{"formula": "InGaZnO₄ in the amorphous state", "case": "In atom (with a share of the trapped electrons; neighbours O at 2.06, 2.15 and 2.16 Å; nearest metal In at 2.87 Å; 3.64 Å from the defect) at an O vacancy holding one H (charge -1; as H on metal; the missing O was bonded to 2 In and 1 Zn; nearest metals In at 2.0 Å, In at 2.1 Å, Zn at 2.4 Å, Ga at 2.8 Å and Ga at 2.9 Å)", "xc": "LAK ΔSCF on r2SCAN geometries", "remark": "not checked against measurements; a learned potential made the glass; metals trap two of the electrons, and in HSE06 such forms are almost never as stable as charge +1; without the cell's charged background, about 0.2 eV higher per unit of positive charge", "In 3d core-level shift (CLS) from the mean In binding energy in the pristine film [eV]": -0.53}
{"formula": "Ge-O hydrolysis step in acidic wet etching of GeO₂ (modeled by the GeCl₂(OH)-OGeH₃ cluster) with aqueous H₃O⁺", "case": "3 further explicit waters, etchant at 1 mol/L, associative path", "xc": "PBE0-D3(BJ)/SMD//B3LYP-D4", "remark": "this method missed its lab check; the change with temperature is unreliable", "log10(k_Eyring/s⁻¹) per bond at 80 °C with 1 mol/L etchant": 2.5, "log10(k_Eyring/s⁻¹) per bond at 160 °C with 1 mol/L etchant": 2.4}
{"formula": "Al-terminated RuAl(100) slab with adsorbed cyclo[CH₂CH₂CHCHCH]", "xc": "rev-vdW-DF2", "remark": "this method missed its lab check", "reaction energy of formation from gaseous CH₄ and gaseous H₂ [eV]": 4.19}
{"formula": "bare (110) face of NiAl", "case": "Cl atom (bonded to Al and 2 Ni of the surface) of reacted GeCl4 (split into Cl3Ge (on Al and Ni) and Cl (on Al and Ni)), coverage 1.08 per nm²", "xc": "r2SCAN on r2SCAN+rVV10 geometries", "remark": "other products may be lower", "Bader atomic charge q(Cl) in the electronic ground state [e]": -0.70, "net Bader charge of the core-ionized chlorine atom, core-hole charge included [e]": -0.13, "increase in the adsorbate's Bader electron population with the core hole (an overestimate of the charge transfer)": 0.50}
{"formula": "clean W(110)", "case": "reaction HfCp(NMe2)3 → C11H22HfN3* + H* (by C-H scission; HfCp(NMe2)3 = (cyclopentadienyl)tris(dimethylamido)hafnium) at a full inhibitor layer of butanoic acid (bound by nPrCOOH → C4H7O* + O* + ½ H2; 4.0 per nm²), less one molecule per cell,, 1.48 nm² cell, gas at 10 Pa", "xc": "transition-state theory on optB88-vdW//r2SCAN+rVV10", "remark": "not checked against measurements; with estimated vibrations", "Arrhenius activation energy of the reaction from the adsorbed state at 250 °C [eV]": 0.78, "log10(k/s⁻¹) from the adsorbed state at 250 °C": 5.6, "lg(k_rev/s⁻¹), T = 250 °C": 4.7, "log10 of the reactive sticking probability at 250 °C": -2.5}
{"formula": "amorphous InZnO_x (In/Zn = 1/1)", "case": "In atom (bonded to 6 O; 2.85 Å from the defect) at interstitial H (charge -1; as H on metal; nearest metals In at 1.8 Å, In at 2.0 Å, In at 2.9 Å, In at 2.9 Å and In at 3.0 Å)", "xc": "LAK on r2SCAN geometries", "remark": "such values missed their lab check, which had only other elements; a learned potential made the glass; usually not the lowest form at this charge", "quadrupole coupling constant C_Q of ¹¹⁵In [MHz]": 252}
{"formula": "O vacancy at the 180° domain wall on (010) in polar orthorhombic (Pca2₁) HfO₂", "case": "with the tetragonal pattern kept and the polar layers in register, at -1% biaxial strain across the polar axis, charge +2, defect at (0.25, 0.75, 0.25) of the non-polar parent's cell, 3-fold O site, one defect per 53 Å² of wall", "xc": "HSE06 on r2SCAN+rVV10 geometries", "remark": "not checked against measurements; uncorrected for its images' field, which can attract the wall", "abs(ΔE) between the two domains [eV]": 0.021}
{"formula": "bond scission in cyclo[C(C(C)(CH₃))CCC(CH₂)CHCH]* that forms cyclo[C(C(C)(CH₃))CCC(CH)CHCH]* and an adatom of H on Ru(0001)", "xc": "harmonic transition-state theory on r2SCAN+rVV10//rev-vdW-DF2", "remark": "the same calculation in rev-vdW-DF2 missed its lab check on barriers", "200 °C forward rate constant, log10(k/s⁻¹)": 5.2, "300 °C forward rate constant, log10(k/s⁻¹)": 6.6, "400 °C forward rate constant, log10(k/s⁻¹)": 7.6, "log10 of the reverse reaction rate per site in s⁻¹ at unit coverages and 300 °C": 8.7}
{"formula": "a-InGaZnO (In:Ga:Zn = 1:1:2)", "case": "Ga atom (with a share of the trapped electrons; neighbours O at 1.88, 1.88 and 1.93 Å; nearest metal Ga at 2.68 Å; 1.57 Å from the defect) at an O vacancy (charge 0; the missing O was bonded to 2 Ga and 1 Zn; nearest metals Ga at 1.6 Å, Ga at 1.6 Å, Zn at 2.4 Å, Zn at 3.2 Å and Zn at 3.6 Å)", "xc": "HSE06 on r2SCAN geometries", "remark": "such values missed their lab check; a learned potential made the glass", "⁷¹Ga quadrupole coupling constant (C_Q) [MHz]": -15.9, "EFG tensor asymmetry": 0.77}
{"formula": "SiH3(NMe2) adsorbed on bare Si0.5Ge0.5(100), with buckled dimers (p(2×2))", "case": "coverage 0.82 per nm², intact", "xc": "RPBE-D3//r2SCAN+rVV10", "remark": "the same calculation in r2SCAN+rVV10 missed its lab check; one random arrangement of the alloy; at best metastable, as a reacted form is lower in r2SCAN+rVV10", "adsorption energy, negative when adsorption is favourable [eV]": -1.20}
{"formula": "the reaction SiBr2I2* → SiBrI2* + Br* on Si-terminated C49-TiSi2(021) (axes a < c < b)", "xc": "optB88-vdW//rev-vdW-DF2", "remark": "not checked against measurements; the surface itself rearranges; an adsorbate has partly split", "ΔE of reaction with adsorbates at infinite separation [eV]": -1.54}
{"formula": "N_O defect in a-In-Ga-Zn-O with a cation ratio of In:Ga:Zn = 1:4:1", "case": "at an O site originally bonded to Ga at 1.88 Å, Ga at 1.89 Å, Ga at 2.00 Å", "xc": "r2SCAN", "remark": "a learned potential made the glass; not checked against measurements, and a related check on crystals missed; a single hole may be bound too weakly; one site in one model; may include the glass's own relaxation", "transition level ε(−1/0) measured down from the CBM [eV]": 1.23, "transition level ε(−1/0) measured from the VBM [eV]": 0.66}
{"formula": "amorphous indium gallium oxide (In:Ga = 1:2 in atomic ratio) with interstitial oxygen", "case": "at a site where it rests at charge 0 as a peroxide ion, with O bonded to Ga at 1.95 Å, In at 2.18 Å, and O bonded to In at 2.14 Å, In at 2.15 Å, Fermi level at the conduction band minimum, against ½O2", "xc": "HISS", "remark": "a learned potential made the glass; not checked against measurements, and a related check on crystals missed; a single hole may be bound too weakly; one site in one model; includes a lasting rearrangement of the glass", "E_f (q = -1) [eV]": -0.29}
{"formula": "gas-phase reaction Al(C2H5)F2 → AlF2 + C2H5", "xc": "PBE0-D3(BJ)", "remark": "not checked against measurements", "298 K enthalpy of reaction [kJ/mol]": 315.3, "ΔS at 298 K and 1 bar [J/(mol K)]": 175}
{"formula": "In₂O₃ in the amorphous state", "case": "O atom (bonded to 3 In; 3.60 Å from the defect) at interstitial H (charge +1; as a hydroxyl; nearest metals In at 2.5 Å, In at 2.6 Å, In at 2.7 Å, In at 2.7 Å and In at 2.7 Å)", "xc": "r2SCAN", "remark": "not checked against measurements; a learned potential made the glass; without the cell's charged background, about 0.2 eV higher per unit of positive charge; with the core hole its sign may differ", "initial-state O 1s core-level shift (CLS) from the mean O binding energy in the defect-free film [eV]": -0.34, "defect-induced initial-state shift in the O 1s binding energy of the same atom [eV]": 0.06}
{"formula": "zinc-blende indium phosphide", "case": "Li_In center, net spin 1 μB at charge -1 and 0 μB at charge -2", "xc": "DD-r2SCAN", "remark": "from an extrapolated curve; such values missed their lab check", "ΔE_rel at q = -1, initial geometry q = -2 [eV]": 0.13, "HR factor, q = -1, starting at the q = -2 geometry": 14}
{"formula": "entrance-channel complex of the gas-phase AlH(CH₃)₂ + N₂H₄ → Al(NH₂NH)(CH₃)₂ + H₂ protolysis", "case": "singlet", "xc": "ωB97X-D3(BJ)", "interatomic distance for the H-H bond made in the reaction [angstrom]": 2.20, "H–H Mayer bond order (bond formed in the reaction)": 0.03}
{"formula": "amorphous Si4O5N2", "case": "one Ar atom, at one cell's bottleneck, in a ring of 8 Si, 4 N and 4 O atoms, centred 1.83 Å from the nearest atom of the undisturbed glass, closest contact Ar to O 2.45 Å", "xc": "r2SCAN on r2SCAN+rVV10 geometries", "remark": "not checked against measurements; a learned potential made the glass", "percolation barrier for permeation through the glass, measured from the free gas [eV]": 3.23, "Ea for diffusion (highest transition state on the easiest route through the glass vs. the most stable site) [eV]": 2.99}
{"formula": "the gas-phase ion-pair formation e⁻ + CaH2 → CaH⁺ + H⁻ + e⁻", "xc": "ωB97M-V//ωB97X-D3(BJ)", "remark": "not checked against measurements", "minimum energy thermochemically required for the reaction at 0 K [eV]": 7.46}
{"formula": "SiOCH, modeled as methylated amorphous SiO₂ with 2.8 Si-CH₃ and 1.4 OH per nm²", "case": "reaction O-[C3H9Si]* + TiBr4 → O-TiBr3* + [C3H9Si]Br at a full inhibitor layer of (dimethylamino)trimethylsilane (bound by SiMe3(NMe2) + H* → SiC3H9* + C2H7N; 0.7 per nm²), 1.45 nm² cell, gas at 10 Pa", "xc": "transition-state theory on HSE06-D3(BJ)//r2SCAN+rVV10", "remark": "not checked against measurements; one patch of a glass that a learned potential made; the slab may have a lower form; with estimated vibrations", "log10(k/s⁻¹) from the adsorbed state at 400 °C": -1.1}
{"formula": "SiClN(C(CH₃)(NCH₃))(CH₃)* → Me-amd* + SiCl* on the Ru/Si-terminated (110) surface of CsCl-type RuSi", "case": "Me-amd: N,N'-dimethylacetamidinate", "xc": "optB88-vdW//rev-vdW-DF2", "remark": "not checked against measurements", "ΔE of reaction with adsorbates at infinite separation [eV]": 0.46}
{"formula": "hexafluoroacetylacetone (enol) adsorbed on fluorinated β-Ga2O3(010), with 2.9 terminal F and 8.7 bridging F per nm²", "case": "coverage 0.73 per nm², intact", "xc": "RPBE-D3//r2SCAN+rVV10", "remark": "not checked against measurements; the surface is metastable, as it has a lower form", "adsorption energy, negative when adsorption is favourable [eV]": -0.83}
{"formula": "zinc-blende gallium arsenide", "case": "Si_Ga center, in its lowest form at each charge", "xc": "r2SCAN", "diagonal component of the isotropic elastic dipole tensor, P11 = P22 = P33 (charge state +1, EF at VBM, positive for lattice expansion) [eV]": -0.8}
{"formula": "the gas-phase dissociative electron attachment e⁻ + GeH2FCl → GeH2F⁻ + Cl", "xc": "PBE0-D3(BJ)//ωB97X-D3(BJ)", "remark": "not checked against measurements", "minimum energy thermochemically required for the reaction at 0 K [eV]": 2.18}